Calculated properties

V3MnRe2Co3Pt3 (space group P-1, no. 2) / r²SCAN (remark: doubtful) / density of states within about 0.4 eV of the Fermi level 0.750 states/eV per atom / spin polarisation near the Fermi level -18.56 % / shear modulus (Hill average) 123.3 GPa / Young's modulus (Hill average) 309.1 GPa / largest spin moment on one atom 3.579 μB / energy of mixing from VMnCoPt and VReCoPt in the Pmmm structure -3.774 meV/atom
ZrV3Ni8Ga4 (space group Pm-3m, no. 221) / PET-OMat-S (machine-learned potential) / bulk modulus 175 GPa
ordered BeS0.5Te0.5 (space group I-42d, no. 122), As incorporated on the S sublattice (As_S), 1/8 substitution / r²SCAN (remark: doubtful) / net spin moment of the cell 0.327 μB / largest spin moment on one atom 0.087 μB
Ta3Se4 (space group P6_3/m, no. 176) / PET-OMat-S (machine-learned potential) / bulk modulus 75 GPa
MgLa3In12 (space group P4/mmm, no. 123), neutral In-site vacancy (V_In) (site 4 of 5), supercell size: 32 atoms, reference: pure elements / PBEsol / defect formation energy 1.52 eV
Ti2MoC3 (space group Pnma), (001) surface, 9.1 Å film / HSE06 / density of states within about 0.2 eV of the Fermi level 0.310 states/eV per atom
WCoPt (space group Imm2, no. 44) / PBEsol / transverse speed of sound in a polycrystal 2.754 km/s / elastic Debye temperature 385.2 K
Pb4SSe3 (space group Cmmm), I substituting for Se (site 1 of 2), 1 in 12 / r²SCAN+rVV10+SOC (remark: doubtful: it includes the strain energy of another functional's geometry) / substitution energy 0.31 eV
HfZrPtSe6 (space group Cm) / r²SCAN+rVV10 / energy of formation -1.14 eV per atom
triclinic NbS3, Ta incorporated on the Nb sublattice (Ta_Nb) (site 1 of 2), 1/8 substitution / N12 (remark: doubtful: it includes the strain energy of another functional's geometry) / substitution energy 0.24 eV
NaLuSe2 (space group R-3m, no. 166) / WC / calculated band gap 1.86 eV
Rh8Pt, slab cut parallel to the (110) plane, ~11 Å thick ({100} of the parent cubic lattice) / HSE06 / calculated band gap 0.00 eV